Calculated properties

[r2SCAN meta-GGA] SrInAlTe4 (strontium indium aluminum telluride) (P4/nbm): average volume per atom = 35.8 Å³/atom
[r2SCAN meta-GGA] Co5MoSi4 (cobalt molybdenum silicide) (P4/mmm): density of states within about 0.4 eV of the Fermi energy = 0.320 states/eV per atom, spin polarization around the Fermi energy = 30.55 %, largest local magnetic moment (spin contribution) = 0.913 μ_B
[TM] Ga2BP3 (P3m1), (11-20) slab, 5.4 Å film: theoretical band gap = 0.00 eV
[HSE06 hybrid DFT] ScCuSe2 (scandium copper selenide) (P3m1), (11-20) slab, 3.9 Å film: electron affinity χ = 3.51 eV